First-principles data

Compound; Symmetry; Functional; Average volume per atom [Å^3/atom]
BaCeZn2Si2; P-3m1; r2SCAN meta-GGA; 24